Within MACE-MPA-0 (machine-learned potential), the cubic Na2S(111) surface (11.3-Å-thick slab) is found to have a specific surface energy of 0.31 J/m². the trigonal Si2CGe(11-20) surface [P3m1, trigonal] (6.8-Å-thick slab) was studied in DFT-PBE, where its electron affinity (EA) equals 4.23 eV. As incorporated on the S sublattice (As(S)) (next to 3 Hf) in trigonal HfZrS2Se2 [P3m1, trigonal] (+2.4% biaxial strain in the (0001) plane, 1/8 doping) was studied in DFT (LDA), where its computed electronic gap between occupied and empty levels equals 0.000 eV. Within DFT-PBE, monoclinic Si6C3Sn2Ge [Cm, monoclinic] is found to have a formation enthalpy of 0.36 eV/atom. ZrTi4N5 [Immm] was studied in SevenNet-l3i5 (machine-learned potential), where its isotropic shear modulus μ (Hill approximation) equals 140.9 GPa and its Young's modulus (Voigt–Reuss–Hill average) equals 362.2 GPa. orthorhombic HfZr2Ni3Al3 [Amm2, orthorhombic] was studied in DFT-PBEsol, where its volume equals 15.5 Å³/atom. Within DFT-PBEsol, a neutral Fe vacancy defect (v(Fe)) in hexagonal Fe2Se3O9 [P63/m, hexagonal] (28 atoms/cell) (remark: not the ground state) is found to have an average outward relaxation of the first-neighbor shell around the defect of 0.538 angstrom and a maximum host-atom displacement of 0.903 angstrom. tetragonal ZrTi3O8 [I-42m, tetragonal] was studied in DFT-PBEsol (remark: doubtful: the cell and its end members may not have kept one structure), where its mixing energy relative to ZrO2 and TiO2 in the P42/nmc structure equals -4.943 meV/atom. the Ruddlesden-Popper Ba2PbO4(001) surface (13.4-Å-thick slab) was studied in DFT-PBE, where its computed E_g (direct) equals 1.455 eV. rhombohedral MgZnSnGeO6 [R3, rhombohedral] was studied in mBJ, where its computed bandgap energy equals 4.12 eV. Within DFT-PBE, the clinoenstatite-type MgGeO3(001) surface (7.7-Å-thick slab) (remark: doubtful: the cells may differ in a second way, such as a distortion that only some of them made, so their differences needn't come from the stated change) is found to have an electron affinity (EA) of 4.66 eV. monoclinic ScBiSb2Te6 [Cm, monoclinic] was studied in rVV10 (remark: doubtful), where its hole eff. mass (directional harmonic avg.) equals 0.693 m_0.